DFT results

Ge3HfO8 (space group Immm), +1.5% uniaxial strain along [010], other dimensions held by GGA-PBEsol → mean NN distance 1.916 Å, shortest O nearest-neighbour distance 1.895 Å, maximum first-shell bond length around oxygen 2.046 Å
Pt4SiGe3 (space group Pm), under biaxial strain of -0.5% in the (010) plane by GGA-PBEsol → volume 15.8 Å³/atom
Li2SrNb2O7 (space group I4/mmm) by HSE06@PBE → theoretical Eg (direct) 3.969 eV
NiAs-type titanium(II) sulfide, ε_[0001] = +1%, uniaxial by GGA-PBE → mean ε_trans -0.323 %
alpha-trisilicon tetranitride by PET-OMat-S (machine-learned potential) → lowest optical phonon frequency at Γ (imaginary shown as negative) 147.6 cm-1
Mn2FeAgO6 (space group R3) by SevenNet-l3i5 (machine-learned potential) → Hill-averaged shear modulus GH 42.33 GPa, Hill-averaged Young's modulus 115.5 GPa, single-crystal elastic constant C11 222.8 GPa, single-crystal elastic constant C12 116.3 GPa, single-crystal elastic constant C13 101.2 GPa, single-crystal elastic constant C33 202.9 GPa
YSi2TaO8 (space group I-4) by RPBE → directionally averaged hole effective mass (harmonic mean) 1.647 m_0
HfZrSi2O8 (space group Imm2) by GGA-PBEsol → directionally averaged hole effective mass (harmonic mean) 1.749 m_0